Calculated properties

Compound; Symmetry; Method; ΔE_mix vs. P-43m ZrRuFeSn and P-43m ZrOsFeSn [meV per atom]
Fe₄Os₃RuSn₄Zr₄; P-43m; HSE; -5.151